With r2SCAN on r2SCAN+rVV10 geometries, we obtain for a free-standing (101) film of 6 cation layers cut from polar orthorhombic (Pca21) HfO2 (polar axis c, 1×2 cell, with 1 × (O²⁻ added on the positive face and O²⁻ taken off on the negative face) per 73 Å² cell) (remark: not checked against measurements) an E_surf (mean of both faces) of 1.9 J/m2, a relative energy with the bulk monoclinic (P21/c) phase set to zero of 773.1 meV per cation, a parent-crystal ΔE vs. bulk monoclinic (P21/c) of 61.7 meV per cation, a total-energy difference from the pristine slab per charge pair introduced at the surfaces (negative = stabilizing) of -1.858 eV and a vacuum level step across the film (positive-polarization side minus negative-polarization side) of 0.27 eV. Calculations on a free-standing (0001) film of 5 cation layers cut from layered hexagonal (P63/mmc) ZnO (pristine surface, indexed using lattice parameters 3.4, 3.4 and 4.4 Å) with HSE06 on r2SCAN+rVV10 geometries (remark: not checked against measurements) yield an E_surf (mean of both faces) of 0.4 J/m2, an energy relative to bulk wurtzite (P63mc) of 227.4 meV per cation, an energy of the crystal that it was cut from relative to the bulk wurtzite (P63mc) phase of 132.1 meV per cation and an abs. face-to-face vacuum-level offset of 0.00 eV. With LDA on r2SCAN+rVV10 geometries, we obtain for a free-standing (100) film of 8 cation layers cut from anatase (I41/amd) TiO2 (2×1 cell, with 2 H2O taken up on each face per 72 Å² cell) (remark: the same calculation in r2SCAN+rVV10 missed its lab check) an E_surf (mean of both faces, relative to the crystal and free H2O at 0 K) of 0.4 J/m2 and a binding energy per adsorbed H2O relative to the pristine film (negative for favorable binding) of -1.103 eV. With PBEsol on r2SCAN+rVV10 geometries, we obtain for an isolated slab with 6 metal-atom layers built from bulk P21/c Hf0.5Zr0.5O2 in the (001) orientation (hafnium and zirconium occupying alternate planes, 1 H2O added to each face of the 27 Å² cell) (remark: the same calculation in r2SCAN+rVV10 missed its lab check) an E_surf (mean of both faces, relative to the crystal and free H2O at 0 K) of 0.4 J/m2 and a binding energy per adsorbed H2O relative to the pristine film (negative for favorable binding) of -2.026 eV. With r2SCAN on r2SCAN+rVV10 geometries, we obtain for an isolated slab with 8 metal-atom layers built from bulk P21/c ZrO2 in the (011) orientation (38 Å² surface cell, 1 HF added to each of the top and bottom faces) (remark: not checked against measurements) an E_surf (mean of both faces, relative to the crystal and free HF at 0 K) of 0.4 J/m2, a total energy referenced to the bulk monoclinic (P21/c) crystal and isolated HF molecules at T = 0 K of 123.9 meV per cation and a binding energy per adsorbed HF relative to the pristine film (negative for favorable binding) of -2.771 eV. Calculations on orthorhombic Rh2Si(101) surface (#62) (outer planes as cut: Rh/Si/Rh/Rh at depths of 0.0/0.2/0.6/1.4 Å, axes: 5.5 × 3.9 × 7.4 Å) with RPBE//rev-vdW-DF2 (remark: not checked against measurements) yield an E_surf of 1.9 J/m2. Calculations on an isolated slab of 6 cation layers cut parallel to the (001) plane of β-Ga2O3 (space group C2/m) (indexing cell 12.2 × 3.0 × 5.8 Å, surface cell 2×1, HF coverage per face: 2 per 37 Å²) with r2SCAN on r2SCAN+rVV10 geometries (remark: not checked against measurements) yield an E_surf (mean of both faces, relative to the crystal and free HF at 0 K) of -0.5 J/m2, an energy relative to the bulk β (C2/m) phase and free HF at 0 K of -94.7 meV per cation and a binding energy per adsorbed HF relative to the pristine film (negative for favorable binding) of -2.444 eV. Calculations on a (100) slab in vacuum with 8 cation layers cleaved from bulk rock-salt AlN (space group Fm-3m) (bare surfaces) with HSE06 on r2SCAN+rVV10 geometries (remark: not checked against measurements) yield an E_surf (mean of both faces) of 1.5 J/m2, an energy relative to bulk wurtzite (P63mc) of 501.8 meV per cation, an energy of the crystal that it was cut from relative to the bulk wurtzite (P63mc) phase of 313.3 meV per cation and an abs. face-to-face vacuum-level offset of 0.00 eV.